First-principles data

Q: What does optB86b-vdW give for a Hf<sub>Nb</sub> center in Mo<sub>5</sub>Nb<sub>4</sub> (I4/mmm, tetragonal) (on 1 of 12 sublattice sites)?
A: The DOS near E<sub>F</sub> (about ±0.4 eV) is 0.646 states/eV per atom.

Task: estimate the rVV10 result for a neutral Se<sub>i</sub> center in Mo<sub>2</sub>Se<sub>8</sub>VW (P3m1, trigonal) (supercell size: 36 atoms).
Answer: DOS near E<sub>F</sub> (about ±0.4 eV) 0.226 states/eV per atom, spin polarization near the Fermi level -21.93 %, total spin moment per cell 2.553 μ_B and largest local spin magnetic moment μ<sub>spin</sub> 0.785 μ_B